DFT results

| formula | space group | system | functional | result | expt. |
|---|---|---|---|---|---|
| Na5Ga2 | R-3m, no. 166 | fixed Na5Sn2 cell | r²SCAN | ⟨dNN⟩ 3.011 angstrom; mean distance between the gallium site and the 14 closest atoms 3.471 angstrom | - |
| B3N2P | R32, no. 155 | - | DFT-LDA | calculated minimum direct energy gap 1.957 eV | - |
| In4PAs2Sb | I-4, no. 82 | - | r²SCAN | C33 80.71 GPa; C44 37.08 GPa; Poisson's ratio (Voigt–Reuss–Hill average) 0.284; Vickers hardness (empirical model) 4.256 GPa; polycrystalline P-wave velocity 4.163 km/s; transverse sound velocity vt of the polycrystalline aggregate 2.287 km/s | - |
| CaPd2PSi | I4mm, no. 107 | - | GGA-PBEsol | resistivity ρ at 300 K 25 uOhm cm | - |
| LaHf2Zn | P4/mmm | - | GGA-PBEsol | product of resistivity and electron mean free path in the ab plane 15.19 10⁻¹⁶ Ω m²; out-of-plane (c-axis) ρλ product 24.75 10⁻¹⁶ Ω m²; Poisson's ratio (Voigt–Reuss–Hill average) 0.286; polycrystalline P-wave velocity 3.515 km/s; transverse sound velocity vt of the polycrystalline aggregate 1.925 km/s; ΘD (elastic) 228.9 K | - |
| magnesium germanium nitride | R-3m, no. 166 | - | r²SCAN | average volume per atom 9 Å^3/atom | - |
| Nb3CrC4 | Pm-3m, no. 221 | (001)-plane biaxial strain: -1% | LDA (VWN) | electronic DOS in a window of about ±0.2 eV centered on the Fermi energy 0.437 states/eV per atom; spin polarization around the Fermi energy 15.11 %; largest local spin magnetic moment μ_spin 1.791 μB | - |
| Ga2O3 | R3m | - | G0W0+BSE | index of refraction at 589 nm (excitons included) 2.062 | Ga2O3 (β, C2/m): refractive index = 1.95 (at 589 nm) |